Calculated properties

AuBrCa$_2$O$_2$ (R$\bar{3}$m, No. 166) was studied in revTPSS (remark: doubtful: it includes the strain energy of another functional's geometry), where its ΔH$_f$ equals -2.05 eV atom⁻¹.